Simulation summary

* C$_{6}$F$_{4}$S$_{4}$ [P2$_{1}$/c]: r²SCAN+D3(BJ) electron band mass 1.32 mₑ
* LiFeBr$_{2}$I$_{2}$ [C2], (001) plane strained biaxially by +0.75%: HSEsol electron band mass 7.74 mₑ
* monoclinic LaNbO$_{4}$: PBEsol (remark: doubtful) electron band mass 1.22 mₑ
* C$_{18}$H$_{10}$Cl$_{2}$ [P$\bar{1}$], at 2 gigapascals: TASK (remark: doubtful) electron band mass 4.60 mₑ
* Rb3NbO4 [I-42m], +3% biaxial strain in the (100) plane: r²SCAN electron band mass 0.59 mₑ
* RuAgF$_{6}$ [P$\bar{3}$1c], at 20 gigapascals: HSE06 electron band mass 2.46 mₑ
* CdZnSnO4 [Pmma], -1% uniaxial strain along [001]: PBEsol electron band mass 0.16 mₑ
* C$_{8}$H$_{2}$Cl$_{4}$O$_{4}$ [C2/m]: rVV10 (remark: doubtful) electron band mass 2.12 mₑ
* BaSiAs$_{2}$O$_{8}$ [C2/m]: BEEF-vdW electron band mass 0.50 mₑ
* C8H8N2O2 [C2/c], at 3 GPa: OFR2 electron band mass 1.64 mₑ
* SrHOBr [P6$_{3}$mc]: PBEsol electron band mass 0.34 mₑ
* Pb$_{2}$TiSnO$_{6}$ [Pmm2]: LAK electron band mass 0.69 mₑ